K2Li2SeTe (space group P4mm) by AK13 → calculated widest gap near the Fermi level 5.330 eV, calculated gap between filled and empty levels 5.330 eV
Au6MgPt (space group C2/m), Au_Pt^0 center, vs. pure elements, 32 atoms/cell by PET-MAD-S 1.6 (machine-learned potential) → formation energy 0.28 eV
MoS5SeTa2 (space group Cm), isolated sheet, 2 ML by rVV10 (remark: doubtful) → work function 5.94 eV
InSb3SeTe5 (space group R3m), Ga_In center, 1 out of 4 by r2SCAN+D3(BJ) → density of states within about 0.4 eV of the Fermi level 0.151 states/eV per atom